Simulation summary

formula; system; method; remark; defect-induced band shift relative to the Fermi level in cation plane 7 [eV]; defect-induced band shift relative to the Fermi level in cation plane 8 [eV]
a shorted capacitor of wurtzite Al0.67Sc0.33N (0001) between Ti-ended TiN(111) electrodes; 8 cation planes thick, ordered alloy with zigzag chains of the rarer cation, rock-salt TiN strained to fit the film, abrupt single-domain model, polarized from bottom to top, with one N vacancy in the outermost layer at the bottom interface, one per 55 Å², neutral cell, planes counted from the interface that the polarization points away from; r2SCAN+rVV10; "not checked against measurements; the electrode is strained by up to 5.6%"; -0.01; 0.00